Computed values

## TlSe-type InGaTe2 (space group I4/mcm), Ca substituting for In, 1 in 8
DFT-r2SCAN results
calculated widest gap near the Fermi level: 0.344 eV
calculated gap between filled and empty levels: 0.000 eV

## YSc4AlN6 (space group Cm), C substituting for N (next to 1 Al, 3 Sc and 2 Y), 1 in 12
DFT-HSE06 results
calculated widest gap near the Fermi level: 0.625 eV
calculated gap between filled and empty levels: 0.000 eV

## delafossite silver indium oxide
TASK results
calculated widest gap near the Fermi level: 1.424 eV
calculated gap between filled and empty levels: 1.424 eV
lab value: band gap 2.0 eV

## KLaTi2O6 (space group C2/m), neutral O vacancy (4-fold site), 30-atom cell
DFT-HSE06 results
calculated widest gap near the Fermi level: 3.268 eV
calculated gap between filled and empty levels: 1.739 eV